* initially bare bixbyite Y2O3(111), after adsorbing 1.5 HCl per nm², 1.94 nm² cell: r2SCAN+rVV10 (remark: from a provisional projection) initial mean ICOHP of intact O–Y backbonds, surface O later bonded to 1 added H -4.43 eV, ICOHP_avg,after of retained O–Y back bonds for surface O coordinated by 1 added H -2.64 eV